Formula & Case & Theory & Average Si–N(amine) bond length [Å] & Mean Si–OH bond distance [Å] & Number of H-bonds donated by the solute to the outer waters & Count of accepted hydrogen bonds from outer-sphere water \\
\hline
Si(C$_2$H$_4$NO$_2$)$_2$(OH)$_4$²⁻ (aq) & octahedral, singlet, ligand bound by 2 amine N; ligand, in any protonation state: glycinate & B3LYP-D4/C-PCM with 12 explicit outer waters & 2.018 & 1.756 & 2 & 11 \\